r²SCAN+rVV10 predicts that NaScTe$_2$ [R-3m] has an energy of decomposition releasing solid tellurium of 2.52 eV per Te atom and a mass of tellurium liberated in step 1 relative to initial sample mass of 19.7 %.